Relaxed structures from a DFT study of Al on In's site at the P core of the 30° Shockley partial in InP (F-43m)

They can include metastable forms and reference structures, such as a clean host or a free molecule. Learned potentials proposed many of the starting structures, and made any amorphous part.

The defect in the dipole's cell (AlIn287P288), relaxed in r2SCAN:
576
Lattice="22.3452 -20.4671 0.9988 21.172 20.4671 -0.9253 0 0 16.707" pbc="T T T"
P 13.009 9.782 -0.404
In 27.55 7.219 -0.256
P 27.516 9.777 -0.256
In 15.436 10.628 -0.274
In 29.911 10.647 -0.34
P 17.881 6.352 -0.225
P 25.143 6.374 -0.195
In 20.3 7.208 -0.191
P 20.279 9.767 -0.206
In 22.693 10.621 -0.202
P 15.468 13.189 -0.248
P 22.699 13.179 -0.161
In 17.892 14.041 -0.171
In 25.105 14.033 -0.197
In 25.218 3.818 -0.135
P 17.967 16.599 -0.076
P 25.134 16.59 -0.113
In 20.39 17.469 -0.055
Al 15.81 0.432 0.028
In 22.936 0.414 0.023
P 13.626 -0.431 0.134
In 27.995 -2.979 0.234
In 13.569 -3.002 0.291
P 30.529 -7.228 0.392
P 32.976 -3.743 0.368
In 11.186 -6.555 0.484
In 32.95 -6.323 0.484
P 11.248 -4.035 0.492
P 8.746 -7.276 0.621
In 6.351 -3.007 0.739
In 35.417 -2.928 0.85
P 6.415 -0.443 0.871
In 4.077 0.468 0.995
P 42.967 -0.44 1.102
In 40.571 0.424 1.168
P 4.413 3.004 1.247
P 35.62 -0.395 1.281
In 6.864 3.834 1.306
P 6.924 6.391 1.422
In 35.926 3.885 1.519
P 10.007 -0.636 1.627
P 35.969 6.438 1.559
In 9.362 7.207 1.617
P 11.897 2.923 1.716
P 33.521 3.126 1.69
In 31.146 7.286 1.703
P 31.131 9.834 1.731
In 11.798 10.669 1.665
In 14.322 3.791 1.83
P 14.253 6.353 1.755
P 28.762 6.385 1.827
P 16.654 9.778 1.823
In 26.312 10.626 1.839
In 28.825 3.824 1.888
P 21.523 6.374 1.904
In 16.67 7.22 1.85
In 23.935 7.222 1.893
P 23.904 9.778 1.883
In 19.074 10.628 1.88
P 19.093 13.187 1.92
P 26.308 13.183 1.876
In 21.507 14.043 1.936
P 31.262 -0.455 1.978
P 16.867 -0.374 2.046
P 19.184 2.976 1.958
P 26.426 2.969 1.957
In 21.596 3.82 1.969
P 21.569 16.601 2.03
In 23.98 17.468 2.001
P 24.169 -0.442 2.109
In 12.278 0.415 2.127
In 19.302 0.425 2.106
In 26.571 0.414 2.071
P 19.532 -17.482 2.299
In 21.938 -16.617 2.251
P 22.006 -14.059 2.337
In 24.422 -13.209 2.342
In 21.994 -6.39 2.339
P 21.925 -3.835 2.263
In 24.339 -2.992 2.27
In 17.086 -2.937 2.272
In 33.507 0.659 2.333
In 17.199 -13.192 2.398
P 17.201 -10.637 2.427
P 24.444 -10.65 2.373
In 19.608 -9.789 2.377
In 26.866 -9.806 2.418
P 19.581 -7.232 2.358
P 26.855 -7.247 2.385
In 14.753 -6.398 2.446
P 14.708 -3.84 2.407
P 29.231 -3.839 2.356
In 31.652 -2.952 2.393
In 29.278 -6.395 2.46
In 9.972 -3.101 2.474
P 31.729 -10.685 2.562
In 12.375 -9.817 2.567
P 12.358 -7.265 2.609
P 34.165 -7.222 2.6
In 7.536 -6.434 2.717
In 36.599 -6.4 2.828
P 7.567 -3.882 2.776
In 7.845 0.431 2.802
P 36.66 -3.841 2.92
In 39.107 -3.009 3.018
P 2.983 -0.438 3.1
P 39.372 -0.459 3.238
In 0.593 0.436 3.161
In 36.98 0.373 3.351
P 8.143 2.931 3.377
P 37.099 2.959 3.572
In 10.6 3.726 3.745
P 10.588 6.308 3.727
In 34.773 7.269 3.665
In 32.379 3.985 3.806
P 32.344 6.515 3.795
In 13.01 7.198 3.827
P 13.01 9.774 3.769
In 29.925 10.657 3.832
In 27.555 7.234 3.917
P 27.524 9.791 3.918
In 15.433 10.633 3.901
P 15.457 13.197 3.929
P 15.53 2.972 3.975
P 30.034 2.966 3.964
In 17.956 3.819 4.03
In 25.215 3.82 4.038
P 17.889 6.375 3.953
P 25.149 6.377 3.978
In 20.309 7.222 3.988
P 20.288 9.78 3.97
In 22.702 10.633 3.975
P 22.717 13.193 4.013
In 17.882 14.04 4.01
In 25.126 14.051 3.978
In 30.12 0.386 4.106
P 22.812 2.97 4.064
P 17.946 16.598 4.113
P 25.195 16.614 4.061
In 20.367 17.464 4.127
P 27.728 -0.452 4.197
P 20.549 -0.433 4.185
In 15.665 0.425 4.19
In 22.951 0.417 4.178
P 23.134 -17.472 4.338
In 25.554 -16.611 4.342
In 20.71 -2.983 4.341
In 18.318 -16.628 4.397
P 25.63 -14.054 4.435
In 20.796 -13.206 4.431
P 23.205 -7.241 4.436
In 18.37 -6.374 4.44
P 18.301 -3.815 4.358
P 25.56 -3.845 4.378
In 27.981 -2.994 4.419
P 13.227 -0.433 4.362
P 18.389 -14.064 4.474
In 28.055 -13.208 4.502
P 20.811 -10.645 4.464
P 28.092 -10.645 4.518
In 16.001 -9.796 4.526
In 23.226 -9.798 4.458
P 15.973 -7.243 4.518
In 25.626 -6.401 4.463
P 32.99 -3.731 4.543
In 13.476 -2.983 4.475
P 13.602 -10.654 4.622
In 30.52 -9.795 4.63
P 30.533 -7.222 4.568
In 11.114 -6.359 4.672
In 32.954 -6.315 4.659
P 11.059 -3.767 4.688
P 8.733 -7.256 4.797
In 6.439 -2.997 4.906
In 35.458 -2.97 5.021
P 6.748 -0.438 4.994
In 4.301 0.428 5.135
In 33.593 0.652 5.132
P 42.887 -0.442 5.291
In 40.496 0.428 5.371
P 4.45 2.983 5.413
P 35.841 -0.472 5.484
In 6.888 3.817 5.463
P 6.937 6.38 5.584
In 35.953 3.894 5.678
P 35.977 6.444 5.741
In 9.368 7.206 5.786
In 11.8 10.668 5.837
P 11.844 2.887 5.926
P 33.565 3.104 5.863
P 14.233 6.357 5.947
In 31.138 7.295 5.901
P 31.127 9.84 5.913
In 14.277 3.794 6.037
In 28.812 3.828 6.03
P 28.755 6.389 6
In 16.659 7.217 6.028
P 16.651 9.777 5.998
In 26.311 10.619 6.016
P 19.19 2.976 6.13
P 26.415 2.968 6.131
In 21.602 3.821 6.145
P 21.527 6.376 6.08
In 23.939 7.22 6.067
P 23.903 9.776 6.06
In 19.073 10.626 6.056
P 19.096 13.185 6.092
P 26.299 13.174 6.059
In 21.51 14.044 6.107
P 31.467 -0.383 6.181
P 21.577 16.603 6.194
In 23.986 17.479 6.158
P 16.958 -0.43 6.26
P 24.131 -0.444 6.294
In 19.355 0.425 6.264
In 26.526 0.414 6.268
In 21.924 -16.613 6.431
P 21.915 -3.834 6.445
In 17.098 -2.981 6.449
In 24.33 -2.993 6.45
P 19.515 -17.479 6.476
P 22 -14.054 6.515
In 24.415 -13.197 6.52
P 24.445 -10.639 6.549
P 19.573 -7.224 6.536
In 21.988 -6.389 6.519
P 14.708 -3.856 6.533
P 29.257 -3.815 6.531
In 17.207 -13.187 6.575
P 17.202 -10.632 6.611
In 19.607 -9.782 6.555
In 26.868 -9.796 6.597
P 26.864 -7.235 6.563
In 14.756 -6.411 6.605
In 29.29 -6.378 6.637
In 31.681 -2.908 6.57
In 12.109 0.403 6.56
P 31.731 -10.687 6.735
In 12.374 -9.826 6.703
P 12.359 -7.277 6.698
P 34.163 -7.223 6.775
In 7.527 -6.451 6.906
In 9.927 -3.101 6.916
In 36.597 -6.404 7.017
P 7.529 -3.904 6.998
P 36.648 -3.846 7.127
In 39.087 -2.994 7.208
P 3.011 -0.426 7.189
In 7.686 0.447 7.231
In 0.614 0.437 7.278
P 39.314 -0.442 7.462
In 36.921 0.452 7.605
P 8.094 2.966 7.581
P 9.937 -0.628 7.741
P 37.101 3.008 7.762
In 34.76 7.28 7.841
In 10.564 3.745 7.943
P 10.578 6.323 7.908
P 13.008 9.788 7.949
In 32.364 3.901 7.954
P 32.351 6.456 7.962
In 13 7.216 8.013
In 29.907 10.641 8.013
P 15.557 2.975 8.148
P 29.997 2.999 8.129
P 17.896 6.388 8.128
In 27.549 7.216 8.098
P 20.285 9.782 8.148
P 27.513 9.773 8.097
In 15.437 10.631 8.08
P 15.468 13.192 8.106
In 30.17 0.45 8.21
P 22.809 2.967 8.245
In 17.969 3.837 8.2
In 25.216 3.817 8.219
P 25.142 6.372 8.158
In 20.315 7.227 8.162
In 22.699 10.628 8.152
P 22.7 13.185 8.192
In 17.892 14.042 8.183
In 25.106 14.035 8.156
P 25.132 16.591 8.241
P 27.772 -0.435 8.343
P 17.968 16.6 8.277
In 20.391 17.47 8.299
P 20.524 -0.43 8.393
In 15.859 0.441 8.386
In 22.931 0.413 8.376
P 23.141 -17.473 8.502
In 25.563 -16.613 8.5
In 20.696 -2.982 8.523
P 13.523 -0.482 8.492
In 18.331 -16.617 8.583
P 25.634 -14.056 8.6
In 20.798 -13.198 8.611
P 20.814 -10.637 8.641
In 23.229 -9.793 8.636
P 23.21 -7.235 8.612
In 18.359 -6.383 8.628
In 25.63 -6.392 8.638
P 18.287 -3.825 8.558
P 25.569 -3.835 8.552
In 13.548 -3.037 8.645
In 27.991 -2.979 8.588
P 18.393 -14.056 8.654
In 28.063 -13.221 8.668
P 28.093 -10.656 8.691
In 15.983 -9.794 8.705
P 15.953 -7.236 8.7
P 30.53 -7.229 8.745
P 32.977 -3.745 8.722
P 13.574 -10.63 8.8
In 30.52 -9.802 8.805
In 11.176 -6.57 8.838
In 32.952 -6.325 8.837
P 11.226 -4.053 8.847
P 8.736 -7.284 8.974
In 6.348 -3.006 9.093
In 35.418 -2.929 9.203
P 6.398 -0.442 9.227
In 4.064 0.47 9.349
P 42.967 -0.439 9.455
In 40.571 0.425 9.522
P 35.621 -0.396 9.634
P 4.411 3.005 9.601
In 6.863 3.834 9.661
P 6.925 6.391 9.776
In 35.927 3.886 9.873
P 35.969 6.438 9.913
P 9.98 -0.638 9.985
P 33.521 3.126 10.043
In 9.363 7.206 9.973
In 11.8 10.667 10.023
P 11.896 2.921 10.073
P 14.247 6.38 10.121
In 31.145 7.284 10.057
P 31.129 9.831 10.085
In 14.306 3.823 10.205
In 28.824 3.823 10.242
P 28.761 6.384 10.181
In 16.671 7.228 10.207
In 23.936 7.222 10.247
P 16.655 9.786 10.179
P 23.904 9.778 10.237
In 19.076 10.632 10.235
In 26.312 10.625 10.193
P 26.306 13.182 10.23
P 31.261 -0.455 10.33
P 19.182 2.976 10.309
P 26.424 2.968 10.311
In 21.595 3.821 10.323
P 21.524 6.376 10.258
P 19.093 13.191 10.274
In 21.508 14.045 10.29
In 26.563 0.413 10.426
P 21.569 16.603 10.384
In 23.98 17.469 10.356
P 24.158 -0.44 10.469
In 12.249 0.41 10.497
In 19.338 0.426 10.491
In 21.937 -16.616 10.604
P 21.919 -3.832 10.619
In 24.335 -2.99 10.625
P 16.936 -0.421 10.557
P 19.532 -17.482 10.652
P 22.006 -14.057 10.689
In 24.422 -13.208 10.695
P 24.444 -10.649 10.725
In 19.606 -9.783 10.732
P 19.575 -7.224 10.718
P 26.854 -7.246 10.737
In 21.99 -6.387 10.694
P 29.23 -3.838 10.708
In 17.098 -2.974 10.655
In 31.651 -2.953 10.746
In 33.507 0.658 10.685
In 17.199 -13.191 10.752
P 17.2 -10.636 10.781
In 26.865 -9.805 10.77
In 14.75 -6.405 10.801
In 29.278 -6.395 10.813
P 14.707 -3.848 10.76
In 9.963 -3.103 10.829
P 31.73 -10.686 10.916
In 12.374 -9.821 10.921
P 12.356 -7.271 10.962
P 34.166 -7.223 10.955
In 7.533 -6.437 11.071
P 7.56 -3.885 11.13
In 36.6 -6.401 11.183
In 7.83 0.43 11.157
P 36.66 -3.841 11.274
In 39.107 -3.009 11.372
P 2.981 -0.438 11.458
In 0.591 0.437 11.517
P 39.373 -0.459 11.592
In 36.981 0.373 11.704
P 8.14 2.93 11.732
P 37.1 2.959 11.925
In 34.774 7.268 12.019
In 10.598 3.724 12.102
P 10.588 6.307 12.085
P 32.344 6.514 12.149
P 13.01 9.774 12.132
In 32.379 3.985 12.159
In 13.009 7.197 12.199
In 29.924 10.656 12.185
P 15.53 2.966 12.332
P 30.034 2.966 12.317
P 17.888 6.374 12.307
P 25.149 6.377 12.333
In 20.308 7.221 12.341
In 27.554 7.234 12.271
P 20.287 9.779 12.324
P 27.523 9.791 12.273
In 15.433 10.633 12.259
In 22.701 10.632 12.329
P 15.457 13.196 12.284
In 25.126 14.051 12.333
P 22.81 2.969 12.419
In 17.954 3.817 12.382
In 25.214 3.82 12.392
P 22.717 13.192 12.368
In 17.882 14.04 12.365
P 25.195 16.614 12.415
P 27.727 -0.452 12.549
In 30.119 0.386 12.458
P 17.946 16.598 12.468
In 20.367 17.464 12.481
P 20.549 -0.433 12.582
In 15.664 0.425 12.631
In 22.952 0.417 12.551
P 23.133 -17.472 12.691
In 25.553 -16.61 12.696
P 25.56 -3.846 12.73
In 20.711 -2.983 12.704
P 13.224 -0.438 12.722
In 18.318 -16.628 12.75
P 18.389 -14.064 12.827
P 25.63 -14.053 12.788
In 20.795 -13.206 12.783
P 20.811 -10.645 12.816
In 23.226 -9.799 12.81
P 23.205 -7.241 12.789
In 18.369 -6.373 12.811
In 25.625 -6.401 12.815
P 18.301 -3.813 12.752
In 13.475 -2.988 12.827
In 27.981 -2.994 12.772
In 28.054 -13.207 12.855
P 28.091 -10.645 12.87
In 16.001 -9.796 12.881
P 15.973 -7.243 12.874
P 30.533 -7.222 12.921
P 32.99 -3.731 12.896
P 13.602 -10.654 12.976
In 30.52 -9.795 12.983
In 11.114 -6.361 13.023
In 32.954 -6.314 13.013
P 11.059 -3.77 13.039
P 8.732 -7.257 13.15
In 6.439 -2.998 13.262
In 35.458 -2.971 13.374
P 6.749 -0.439 13.354
In 4.302 0.428 13.492
In 33.593 0.652 13.484
P 42.887 -0.443 13.647
In 40.496 0.428 13.726
P 35.841 -0.472 13.837
P 4.449 2.983 13.766
In 6.887 3.818 13.817
P 6.935 6.38 13.938
In 35.953 3.894 14.031
P 35.977 6.444 14.095
In 9.366 7.207 14.141
P 33.565 3.103 14.216
In 11.798 10.671 14.195
P 11.849 2.884 14.283
P 14.238 6.329 14.313
In 31.139 7.297 14.255
P 31.128 9.841 14.266
In 14.292 3.758 14.415
In 28.813 3.829 14.384
P 21.524 6.373 14.433
P 28.756 6.39 14.354
In 16.658 7.207 14.385
In 23.936 7.219 14.421
P 16.65 9.769 14.353
P 23.902 9.775 14.414
In 19.071 10.622 14.411
In 26.31 10.62 14.37
P 19.096 13.181 14.446
P 26.301 13.175 14.413
P 31.468 -0.383 14.533
P 19.188 2.974 14.482
P 26.416 2.969 14.484
In 21.6 3.818 14.499
In 21.51 14.042 14.461
P 21.577 16.602 14.548
In 23.987 17.477 14.512
In 19.319 0.425 14.648
In 26.534 0.415 14.624
P 24.142 -0.446 14.654
P 19.514 -17.48 14.83
In 21.923 -16.614 14.784
P 21.922 -3.838 14.802
In 24.335 -2.995 14.805
In 17.086 -2.948 14.83
P 16.891 -0.381 14.769
P 22 -14.055 14.867
In 17.207 -13.188 14.929
In 24.414 -13.198 14.874
P 24.445 -10.64 14.902
In 19.609 -9.787 14.91
P 19.578 -7.231 14.897
P 26.865 -7.235 14.915
In 21.991 -6.392 14.875
P 14.708 -3.853 14.888
P 29.258 -3.815 14.883
In 31.681 -2.908 14.922
In 12.138 0.405 14.927
P 17.202 -10.633 14.966
In 26.868 -9.796 14.95
In 14.757 -6.408 14.96
In 29.29 -6.378 14.989
P 31.73 -10.686 15.089
In 12.375 -9.824 15.057
P 12.36 -7.274 15.051
P 34.162 -7.222 15.13
In 7.53 -6.45 15.26
In 9.935 -3.101 15.268
In 36.596 -6.403 15.372
P 7.535 -3.902 15.352
P 36.648 -3.846 15.481
P 3.014 -0.427 15.546
In 39.087 -2.994 15.562
In 0.616 0.437 15.634
In 7.706 0.448 15.582
P 39.313 -0.442 15.816
P 8.097 2.968 15.933
In 36.92 0.452 15.959
P 9.965 -0.626 16.093
P 37.1 3.008 16.116
In 34.761 7.281 16.195
In 10.567 3.746 16.295
In 32.365 3.901 16.307
P 10.578 6.323 16.261
P 32.352 6.456 16.315
In 13.002 7.209 16.366
P 15.563 2.819 16.512
P 29.998 3 16.482
In 30.175 0.451 16.563
P 22.811 2.967 16.599
In 17.946 3.792 16.557
P 20.532 -0.433 16.746
P 27.78 -0.435 16.696
P 23.141 -17.473 16.856
In 18.331 -16.618 16.937
In 25.564 -16.614 16.854
P 18.292 -3.827 16.912
P 25.575 -3.838 16.906
In 20.7 -2.984 16.877
P 18.393 -14.057 17.008
P 25.633 -14.056 16.954
In 20.799 -13.202 16.964
In 28.061 -13.221 17.022
P 28.092 -10.655 17.045
P 20.817 -10.643 16.994
In 23.231 -9.796 16.99
P 23.214 -7.239 16.966
In 18.36 -6.384 16.982
In 25.633 -6.394 16.991
In 15.984 -9.793 17.059
P 15.954 -7.235 17.054
P 13.574 -10.628 17.154
In 30.518 -9.801 17.158
